* SrLaPt₂As₂ in P3̄m1, (112̄0) face, 8.6 Å film: r2SCAN E_vac − E_F 3.97 eV
* Sr₂PdAg, slab cut parallel to the (110) plane, about 13 Å thick, with Au for the outermost Ag: LDA E_vac − E_F 1.94 eV
* TiNiSi₂, slab cut parallel to the (100) plane, about 11 Å thick (on the ordered crystal's own axes): PBEsol E_vac − E_F 4.52 eV
* Ti₃AgTe₆ in R3̄, (112̄0) face, 9.8 Å film: N12 E_vac − E_F 4.68 eV
* V₇Ge in I4/mmm, (100) face, 10.5 Å film: AM05 E_vac − E_F 4.17 eV
* Y2PtIn, (110) film, about 10 Å thick (on the ordered crystal's own axes), with Al for the outermost In: r2SCAN E_vac − E_F 3.29 eV
* Ca₃Ga₄Si₂, slab cut parallel to the (110) plane, about 8 Å thick (on the ordered crystal's own axes), with Sr for the outermost Ca: LDA E_vac − E_F 3.80 eV
* YCuBC in P4/nmm, (100) surface, 7.1 Å film: LDA E_vac − E_F 3.75 eV
* MgV₂Rh₃ in P4/mmm, (110) face, 8.0 Å film: r2SCAN+rVV10 E_vac − E_F 4.58 eV
* Y4Ir2Pd in R-3m, (0001) surface, 15.6 Å film: PBEsol E_vac − E_F 2.57 eV
* Co₂Cu₅ in C2/m, (100) face, 8.2 Å film: r2SCAN E_vac − E_F 4.62 eV
* YRh₂B₂C in I4/mmm, (100) face, 5.6 Å film: LDA E_vac − E_F 4.54 eV
* FePt₂ in I4/mmm, (110) face, 9.6 Å film: PBEsol E_vac − E_F 5.26 eV
* B19 MoRh in Pmma, (100) surface, 6.6 Å film: r2SCAN E_vac − E_F 4.84 eV
* V2Pd5 in C2/c, (001) surface, 10.4 Å film: PBEsol E_vac − E_F 4.45 eV
* GaSnBi, slab cut parallel to the (110) plane, about 12 Å thick: vdW-DF E_vac − E_F 3.87 eV
* NbCoGe in Pnma, (001) face, 3.5 Å film: r2SCAN E_vac − E_F 4.09 eV
* Ti₃Ru₄Al, slab cut parallel to the (100) plane, about 9 Å thick ({110} on the underlying cubic axes): PBEsol E_vac − E_F 4.66 eV
* CoCu3Sn6 in P21/c, (001) surface, 9.1 Å film: PBEsol E_vac − E_F 4.21 eV
* SrAgIn in P6̄2m, (101̄0) face, 20.2 Å film: EV93 E_vac − E_F 2.29 eV
* Ni₃Cu in C2/m, (010) face, 7.4 Å film: PBEsol E_vac − E_F 4.56 eV
* Nb₃B₄ in Immm, (010) face, 4.9 Å film: PBEsol E_vac − E_F 4.41 eV; vs expt.: Nb3B4 (Immm): work function 3.89 eV (298 K)
* Ti2TaRh3 in P4/mmm, (110) surface, 6.2 Å film: BEEF-vdW E_vac − E_F 4.38 eV
* Ac₂SnAt₂, point defect As_Sn in a sheet, 1 in 7: r2SCAN (remark: doubtful) E_vac − E_F 3.85 eV